First-principles data

Q: What does hybrid DFT (HSE06) give for N on As's site next to Se on As's site in zinc-blende GaAs (F-43m) (charge 0, spin 1/2, about Cs symmetry, nucleus: As with 4 Ga at 2.44 to 2.50 Å, 2.5 Å from the atom with the most spin, mean of 2 alike) (remark: this charge is never the stable one; the cell is far too small for this state; rough, as it's sensitive to the k-mesh; the isotropic part lacks core polarization; in a test radical the isotropic part was over 25% off the all-electron value)?
A: The A_iso(⁷⁵As) is 176 MHz and the axial component T of the As-75 hyperfine tensor (A∥ = a_iso + 2T) is 7.08 MHz.